DFT (PBEsol) run on ThGeSe (I4/mmm, tetragonal), Cl_Se, x_Cl = 10% finished: electronic density of states near the Fermi level (within about 0.4 eV) = 0.258 states/eV per atom
TPSS run on LaIrGe₃ (I4mm, tetragonal), Ir_Ge[0] (4-fold site), cell size N_atoms = 25 finished: electronic density of states near the Fermi level (within about 0.4 eV) = 0.346 states/eV per atom
DFT-LDA run on ZrSnSe₄ (P2/m, monoclinic), Sb_Se (next to 2 Sn and 1 Zr), 1 out of 16 finished: electronic density of states near the Fermi level (within about 0.4 eV) = 0.295 states/eV per atom
DFT-LDA run on CoNi₄Si₁₀ (Immm, orthorhombic) (remark: doubtful: the average over energy may be far from the value at the Fermi level itself, and can even change the other way) finished: electronic density of states near the Fermi level (within about 0.4 eV) = 0.238 states/eV per atom